[DFT-r2SCAN] CdPbNa2Cl6 [R3]: enthalpy of formation = -1.65 eV per atom
[DFT-PBEsol] Co2V [Immm]: Voigt-Reuss-Hill Poisson ratio ν_VRH = 0.326, polycrystalline longitudinal sound velocity = 6.555 km/s, aggregate shear-wave velocity V_S = 3.330 km/s, θ_D^el = 501.4 K
[DFT-PBEsol] AlGa2AsS3 [Cm]: enthalpy of formation = -0.67 eV per atom
[DFT-HSE06] TiTaN2 [Cmc2_1]: calculated bandgap = 0.00 eV